Calculated properties

At the DFT-PBEsol level, cubic Nb6GaSn in Pm-3, No. 200 (remark: doubtful: the cell and its end members may not have kept one structure) shows an energy of mixing ΔE_mix (reference states: Nb3Sn and Nb3Ga, both in space group Pm-3n) of 14.42 meV/atom.